DFT results

| compound | space group | system | method | remark | result | measured |
|---|---|---|---|---|---|---|
| Fm-3m LiF(100) on I4/mmm Na4OI2(001) | - | - | r2SCAN+rVV10 | - | work of separation 0.175 J m⁻²; shortest interfacial contact distance 2.89 Å; interface dipole potential -0.500 eV | - |
| P63/mmc Ti(10-11) on P-3m1 MgO2H2(0001) | - | - | r2SCAN+rVV10 | this method failed a lab check: work of separation | work of separation 0.690 J m⁻² | - |
| ZnF2(110) (P42/mnm)/MgSe2(100) (Pa-3) heterojunction | - | - | r2SCAN+rVV10 with HSE06 band edges | - | VBO (ZnF2 − MgSe2) -3.90 eV; CBO (ZnF2 − MgSe2) -0.408 eV | - |
| interface of PbTiO3 with NaSbO3, pseudomorphic on NdGaO3(001) | - | - | a dielectric-dependent hybrid with spin–orbit coupling | this method failed a lab check: barrier for electrons | CBO (NaSbO3 − PbTiO3) -0.908 eV | - |
| Al(111) (Fm-3m) deposited on YbSi2(10-11) (P6/mmm), lattice match 4 | - | - | r2SCAN+rVV10 | - | work of separation 1.57 J m⁻²; shortest interfacial contact distance 2.49 Å | - |
| Im-3m Fe(110) on R-3m CdCl2(0001), fit 2 | - | - | r2SCAN+rVV10 | this method failed a lab check: work of separation | work of separation 0.702 J m⁻² | - |
| Re(0001)/HfSiO4(100) stack | - | - | r2SCAN+rVV10 | this method failed a lab check: a work of adhesion's change between two substrates | work of separation 1.12 J m⁻²; work of adhesion (capped at twice the metal surface energy) 1.12 J m⁻²; equilibrium wetting angle θ_eq 131 ° | - |
| w-BN | P63mc | - | r2SCAN+rVV10 | - | calculated energy gap 5.66 eV | BN (adamantine): band gap = 6.5 eV (300 K) |
| NbS2/single-layer SnS junction | - | - | r2SCAN+rVV10 | - | ideal work of separation (unrelaxed) 0.483 J m⁻²; interface distance d 2.85 Å; WF of the contact 6.28 eV; vacuum level shift on adding the 2D layer -1.29 eV | - |
| Nb21S8(100) (I4/m) deposited on CaO(100) (Fm-3m) | - | - | r2SCAN+rVV10 | - | shortest interfacial contact distance 2.11 Å; interface dipole potential 2.65 eV | - |
| NiSb on ZnTe(001) | - | - | r²SCAN | - | interface energy 0.929 J m⁻² | - |
| LaNi3In2 | #191 | - | r²SCAN | - | volumetric mass density 8.37 g/cm³; formation energy ΔE_cp relative to the most competing phases 63 meV atom⁻¹; cohesive energy 4.09 eV per atom; density of states at the Fermi level 0.56 per eV per atom | - |
| Y2Pa3C7 | I4/mmm | - | r²SCAN | - | calculated energy gap 0.00 eV | - |
| Cu2O(110) (Pn-3m) deposited on BaSnO3(110) (Pm-3m) | - | - | r2SCAN+rVV10 | - | work of separation 1.64 J m⁻²; shortest interfacial contact distance 1.83 Å; interface dipole potential -0.488 eV | - |
| NiAl(110) on BaO-ended BaZrO3(001) (cubic perovskite structure) | - | - | r2SCAN+rVV10 | this method failed a lab check: a work of adhesion's change between two substrates | work of separation 0.860 J m⁻²; work of adhesion (capped at twice the metal surface energy) 0.864 J m⁻²; equilibrium wetting angle θ_eq 125 ° | - |
| TeO3 (tellurium trioxide) | #167 | partner: Ag(001), face: (0 1 2) | r2SCAN+rVV10 | - | work of adhesion to Ag(001) (r2SCAN+rVV10) 2.35 J m⁻² | - |
| PtSb on amorphous HfO2 | - | - | r²SCAN | a learned potential made the glass | work function Φ of the detached electrode 4.48 eV; work of separation W_sep without relaxation 0.242 J m⁻² | - |
| orthorhombic calcium hafnate | - | - | r²SCAN | - | modulus of elasticity in shear 101 GPa; Young's modulus of elasticity 253 GPa | - |
| Cmcm YGe(010) on P-3m1 MgBr2(0001) | - | - | r2SCAN+rVV10 with HSE06 band edges | this method failed a lab check: a barrier's change between two metals on one substrate | n-type SBH -0.109 eV; p-type SBH 5.57 eV | - |
| Fm-3m KF(100) on I41/amd TiO2(112) | - | - | r2SCAN+rVV10 with HSE06 band edges | - | VBO (KF − TiO2) 0.183 eV; CBO (KF − TiO2) 4.99 eV | - |
| BaF2(111) (Fm-3m)/Cs2SnCl6(111) (Fm-3m) heterojunction | - | - | r2SCAN+rVV10 with HSE06 band edges | - | VBO (BaF2 − Cs2SnCl6) -1.31 eV; CBO (BaF2 − Cs2SnCl6) 3.61 eV | - |
| Im-3m K(110) on P4/mbm Nb3Si2(100) | - | - | r2SCAN+rVV10 | - | work of separation 0.891 J m⁻²; shortest interfacial contact distance 3.27 Å; ΔΦ (K relative to Nb3Si2) -1.02 eV | - |
| Au(100) (Fm-3m) deposited on Ga2O3(100) (C2/m) | - | - | r2SCAN+rVV10 | - | shortest interfacial contact distance 2.69 Å; interface dipole potential 0.728 eV | - |
| In0.625Ga0.375As0.8125P0.1875/In0.3125Al0.6875As on InP(001) | - | - | HSE06 with spin–orbit coupling | - | CBO (In0.3125Al0.6875As − In0.625Ga0.375As0.8125P0.1875) 0.769 eV; VBO (In0.625Ga0.375As0.8125P0.1875 − In0.3125Al0.6875As) 0.215 eV; calculated energy gap of In0.625Ga0.375As0.8125P0.1875 0.725 eV; calculated energy gap of In0.3125Al0.6875As 1.71 eV | - |